Simulation summary

zinc oxide, (V_{Zn}–Cu_{Zn}) defect complex, charge +1, spin 2, about C1 symmetry, nucleus: Cu with 4 O at 1.82 to 1.94 Å, part of the defect and with the most spin
functional: PBEsol on HSE06 geometries
remark: transition-metal guests' couplings missed their lab check; the ground state is unsure; sensitive to the k-mesh; much of the isotropic part may be the PAW potential's error; the orbital term is left out, and may be large
isotropic hyperfine coupling constant a_iso for ⁶³Cu: -72.6 MHz

zincblende SiGe [F-43m, no. 216], Cu_{Si} center, an ordered alloy, charge -2, spin 1/2, about Cs symmetry, nucleus: Cu with 4 Ge at 2.32 to 2.36 Å, part of the defect, 2.36 Å from the atom with the most spin
functional: DD-PBE0 on HSE06 geometries
remark: transition-metal guests' couplings missed their lab check; much of the isotropic part may be the PAW potential's error; the orbital term is left out, and may be large
isotropic hyperfine coupling constant a_iso for ⁶³Cu: -29.1 MHz

alpha-quartz silica, (Cu_{i}–Al_{Si}) defect complex, charge +1, spin 1/2, about C1 symmetry, nucleus: Cu with 3 O at 1.86 to 1.99 Å, part of the defect and with the most spin
functional: DD-PBE0 on HSE06 geometries
remark: transition-metal guests' couplings missed their lab check; much of the isotropic part may be the PAW potential's error; the orbital term is left out, and may be large
isotropic hyperfine coupling constant a_iso for ⁶³Cu: -93.3 MHz

rutile titanium dioxide, Cu_{Ti} center, charge -1, spin 1, about D2h symmetry, nucleus: Cu with 6 O at 1.99 Å, part of the defect and with the most spin
functional: r2SCAN on HSE06 geometries
remark: transition-metal guests' couplings missed their lab check; much of the isotropic part may be the PAW potential's error; the orbital term is left out, and may be large
isotropic hyperfine coupling constant a_iso for ⁶³Cu: -228 MHz

corundum (alumina), Cu_{i} center, charge +2, spin 1/2, about Ci symmetry, nucleus: Cu with 6 O at 1.93 to 2.06 Å and 2 Al at 2.25 Å, part of the defect and with the most spin
functional: r2SCAN on HSE06 geometries
remark: transition-metal guests' couplings missed their lab check; much of the isotropic part may be the PAW potential's error; the orbital term is left out, and may be large
isotropic hyperfine coupling constant a_iso for ⁶³Cu: -253 MHz

monoclinic hafnium oxide [P2_1/c, no. 14], Cu_{Hf} center, charge +1, spin 1, about C1 symmetry, nucleus: Cu with 4 O at 1.80 to 1.84 Å, part of the defect, 1.84 Å from the atom with the most spin
functional: DD-PBE0 on HSE06 geometries
remark: transition-metal guests' couplings missed their lab check; a lower, rearranged state exists; the ground state is unsure
isotropic hyperfine coupling constant a_iso for ⁶³Cu: -47.9 MHz
axial hyperfine parameter b of copper-63 (A∥ = a_iso + 2b): 9.12 MHz

silicon, (Cu_{i}–Zn_{Si}) defect complex, charge 0, spin 1/2, about Cs symmetry, nucleus: Cu with 1 Zn at 2.32 Å and 7 Si at 2.52 to 2.89 Å, part of the defect, 2.53 Å from the atom with the most spin
functional: PBEsol on HSE06 geometries
remark: transition-metal guests' couplings missed their lab check; much of the isotropic part may be the PAW potential's error; the orbital term is left out, and may be large
isotropic hyperfine coupling constant a_iso for ⁶³Cu: -37.4 MHz